We ran r2SCAN+rVV10 on the band of the symmetric B-H stretch of BH2 bonded to two Ge (one mode per cell) at the reacting site after the step B2H6(g) → BH3* + BH3(g) (at the two atoms of one dimer (bare Ge and bare Ge)) on otherwise H-covered Si(001)-2×1, with its top layer of Ge (supercell cross-section 2.4 nm²) (remark: the product may have lower forms) and found that its mean length of the bonds involved in the stretch is 1.196 Å and its Cartesian spring constant between the bonded atoms along the internuclear axis is 21.6 eV/Å².

When the band of the antisymmetric C-H stretch of CH3 bonded to Si (4 modes per cell) at the reacting site after the step O-H* + SiMe3(NMe2) → O-SiMe2(NMe2)* + CH4 on amorphous SiO2 with 4.1 OH/nm² (supercell cross-section 1.5 nm²) is calculated with r2SCAN+rVV10 (remark: one small patch, and a learned potential made the glass; the product may have lower forms), the mean length of the bonds involved in the stretch is 1.094 Å.

When the band of the symmetric N-H stretch of hydrogen-bonded NH2 bonded to Si (one mode per cell) at the reacting site after the step N-H* + MoF6 → N-MoF5* + HF on β-Si3N4(0001) with 6.0 NH2 and 6.0 NH per nm² (1.5 nm² cell) is calculated with r2SCAN+rVV10 (remark: the product may have lower forms), the mean length of the bonds involved in the stretch is 1.013 Å, the Cartesian spring constant between the bonded atoms along the internuclear axis is 41.3 eV/Å² and the HB length (H...N) is 2.18 Å.

We ran r2SCAN+rVV10 on the band of the Si-O stretch of O bonded to two Al and Si (mixed with the skeletal bend at Si bonded to three C and O; one mode per cell) at the reacting site after the step O-H* + SiMe3(NMe2) → O-SiMe3* + HNMe2 on (0001)-oriented α-Al2O3 with a hydroxylated surface (15.3 bridging OH sites/nm²) (supercell cross-section 1.4 nm²) (remark: the product may have lower forms) and found that its mean length of the bonds involved in the stretch is 1.658 Å, its Cartesian spring constant between the bonded atoms along the internuclear axis is 21.4 eV/Å² and its weight of the assigned motion in the band is 48 %.